Relaxed structures from a DFT study of CuI adsorbed on Al/Cu-terminated θ-CuAl2(101)

They can include metastable forms and reference structures, such as a clean host or a free molecule. Learned potentials proposed many of the starting structures, and made any amorphous part.

A slab (Al48Cu25I), relaxed in rev-vdW-DF2 with the first 30 atoms held:
74
Lattice="12.0884 0 0 -3.0221 11.6434 0 0 0 22.5" pbc="T T F"
Al 3.979 2.763 6
Al 10.023 2.763 6
Al 0.957 6.644 6
Al 7.001 6.644 6
Al -2.065 10.525 6
Al 3.979 10.525 6
Cu 0 1.254 6.348
Cu 6.044 1.254 6.348
Cu 3.022 5.135 6.348
Cu 9.066 5.135 6.348
Cu 0 9.016 6.348
Cu 6.044 9.016 6.348
Al 0.957 3.626 6.696
Al 7.001 3.626 6.696
Al 3.979 7.507 6.696
Al 10.023 7.507 6.696
Al 0.957 11.388 6.696
Al 7.001 11.388 6.696
Al 2.065 1.235 7.896
Al 8.11 1.235 7.896
Al -0.957 5.116 7.896
Al 5.088 5.116 7.896
Al 2.065 8.997 7.896
Al 8.11 8.997 7.896
Cu 3.022 3.607 8.244
Cu 9.066 3.607 8.244
Cu 0 7.488 8.244
Cu 6.044 7.488 8.244
Cu 3.022 11.369 8.244
Cu 9.066 11.369 8.244
Al 5.072 2.072 8.611
Al 11.096 2.074 8.595
Al 2.047 5.964 8.595
Al 8.1 5.977 8.593
Al -0.976 9.836 8.593
Al 5.078 9.846 8.591
Al 6.98 3.615 9.691
Al 0.966 3.572 9.772
Al 10.046 7.433 9.79
Al 3.998 7.451 9.755
Al 0.964 11.316 9.762
Al 7.027 11.323 9.76
Cu 3.003 2.038 10.139
Cu 6.041 5.937 10.147
Cu 9.054 9.789 10.148
Cu 9.029 2.062 10.198
Cu -0.003 5.931 10.156
Cu 3.012 9.805 10.15
Al 10.071 4.43 10.35
Al 0.983 0.468 10.513
Al 7.012 0.481 10.516
Al 3.947 4.409 10.479
Al 7.026 8.241 10.504
Al 0.959 8.268 10.504
Al 11.141 2.016 11.585
Al 5.05 9.719 11.649
Al 4.994 2.011 11.68
Al 2.005 5.892 11.67
Al -1.008 9.752 11.662
Al 8.004 5.84 11.789
Cu 3.044 0.417 12.038
Cu 9.122 0.376 12.024
Cu 5.949 4.335 11.999
Cu 3.03 8.191 12.034
Cu 9.094 8.15 12.039
Cu 0.053 4.309 12.079
Al 7.588 2.593 12.231
Al 1.655 10.273 12.347
Al 1.706 2.522 12.351
Al -1.363 6.365 12.393
Al 4.671 6.424 12.356
Al 7.715 10.209 12.359
Cu 9.702 4.058 12.708
I 8.891 2.248 14.573

A slab (Al48Cu25I), relaxed in rev-vdW-DF2 with the first 30 atoms held:
74
Lattice="12.0884 0 0 -3.0221 11.6434 0 0 0 22.5" pbc="T T F"
Al 3.979 2.763 6
Al 10.023 2.763 6
Al 0.957 6.644 6
Al 7.001 6.644 6
Al -2.065 10.525 6
Al 3.979 10.525 6
Cu 0 1.254 6.348
Cu 6.044 1.254 6.348
Cu 3.022 5.135 6.348
Cu 9.066 5.135 6.348
Cu 0 9.016 6.348
Cu 6.044 9.016 6.348
Al 0.957 3.626 6.696
Al 7.001 3.626 6.696
Al 3.979 7.507 6.696
Al 10.023 7.507 6.696
Al 0.957 11.388 6.696
Al 7.001 11.388 6.696
Al 2.065 1.235 7.896
Al 8.11 1.235 7.896
Al -0.957 5.116 7.896
Al 5.088 5.116 7.896
Al 2.065 8.997 7.896
Al 8.11 8.997 7.896
Cu 3.022 3.607 8.244
Cu 9.066 3.607 8.244
Cu 0 7.488 8.244
Cu 6.044 7.488 8.244
Cu 3.022 11.369 8.244
Cu 9.066 11.369 8.244
Al 5.058 2.072 8.591
Al 11.116 2.081 8.599
Al 8.085 5.948 8.601
Al 2.028 5.957 8.604
Al 5.076 9.849 8.597
Al -0.966 9.862 8.582
Al 10.013 7.48 9.701
Al 6.985 3.546 9.756
Al 0.972 3.565 9.79
Al 3.993 7.445 9.76
Al 0.971 11.328 9.767
Al 7.023 11.343 9.77
Cu 2.999 2.035 10.146
Cu 9.053 9.801 10.142
Cu 9.039 2.069 10.185
Cu 6.034 5.913 10.157
Cu -0.013 5.953 10.221
Cu 3.013 9.806 10.153
Al 10.106 4.444 10.314
Al 0.999 0.461 10.492
Al 7.013 0.484 10.486
Al 3.974 4.372 10.499
Al 0.96 8.277 10.507
Al 7.003 8.264 10.498
Al 11.125 1.937 11.608
Al 2.046 5.89 11.631
Al 4.968 1.989 11.675
Al 8.038 5.882 11.691
Al -1.024 9.727 11.688
Al 5.04 9.745 11.668
Cu 3.04 0.385 12.046
Cu 9.083 0.409 12.039
Cu 6.028 4.296 12.035
Cu 3.048 8.189 12.039
Cu 9.049 8.194 12.017
Cu 0.035 4.265 12.089
Al -1.39 6.481 12.311
Al 1.676 2.443 12.361
Al 7.495 2.35 12.411
Al 4.694 6.411 12.355
Al 1.656 10.258 12.356
Al 7.709 10.273 12.36
Cu 9.455 3.837 12.521
I -1.201 4.867 14.579

A slab (Al48Cu25I), relaxed in rev-vdW-DF2 with the first 30 atoms held:
74
Lattice="12.0884 0 0 -3.0221 11.6434 0 0 0 22.5" pbc="T T F"
Al 3.979 2.763 6
Al 10.023 2.763 6
Al 0.957 6.644 6
Al 7.001 6.644 6
Al -2.065 10.525 6
Al 3.979 10.525 6
Cu 0 1.254 6.348
Cu 6.044 1.254 6.348
Cu 3.022 5.135 6.348
Cu 9.066 5.135 6.348
Cu 0 9.016 6.348
Cu 6.044 9.016 6.348
Al 0.957 3.626 6.696
Al 7.001 3.626 6.696
Al 3.979 7.507 6.696
Al 10.023 7.507 6.696
Al 0.957 11.388 6.696
Al 7.001 11.388 6.696
Al 2.065 1.235 7.896
Al 8.11 1.235 7.896
Al -0.957 5.116 7.896
Al 5.088 5.116 7.896
Al 2.065 8.997 7.896
Al 8.11 8.997 7.896
Cu 3.022 3.607 8.244
Cu 9.066 3.607 8.244
Cu 0 7.488 8.244
Cu 6.044 7.488 8.244
Cu 3.022 11.369 8.244
Cu 9.066 11.369 8.244
Al 5.05 2.075 8.604
Al 11.107 2.067 8.601
Al 2.055 5.98 8.581
Al 8.098 5.968 8.597
Al -0.973 9.844 8.599
Al 5.057 9.835 8.59
Al 0.946 3.599 9.701
Al 7.015 3.563 9.759
Al 3.993 7.447 9.766
Al 10.044 7.463 9.77
Al 0.973 11.327 9.789
Al 6.985 11.31 9.755
Cu -0.014 5.92 10.142
Cu 3 9.797 10.147
Cu 9.056 2.033 10.157
Cu 3.009 2.07 10.221
Cu 6.035 5.926 10.153
Cu 9.04 9.833 10.187
Al 1.038 0.564 10.314
Al 6.996 0.49 10.5
Al 3.982 4.395 10.506
Al 10.024 4.384 10.498
Al 1 8.222 10.492
Al 7.014 8.246 10.485
Al 5.068 2.008 11.63
Al -0.962 9.7 11.609
Al 11.059 2.001 11.691
Al 1.999 5.845 11.688
Al 8.061 5.865 11.669
Al 4.968 9.751 11.676
Cu 9.052 0.414 12.035
Cu -0.018 4.314 12.017
Cu 6.069 4.308 12.038
Cu 3.04 8.147 12.045
Cu 9.084 8.172 12.039
Cu 3.058 0.383 12.088
Al 1.63 2.599 12.316
Al 7.715 2.529 12.355
Al -1.357 6.393 12.36
Al 4.678 6.376 12.356
Al 7.495 10.111 12.412
Al 1.677 10.205 12.361
Cu -2.635 11.601 12.52
I 1.821 0.989 14.582
